Computed values

According to r²SCAN, tetragonal YSi2 has a ratio of the second-greatest to the greatest of the three principal plasma energies of 0.84, a share of sunlight that a flat surface absorbs of 32 %, a plasmonic quality −ε1/ε2 at 1064 nm of 0.51, a reflectance at 1064 nm of 74 % and a contrast of the reflectance between polarisations at 1064 nm of 10 points.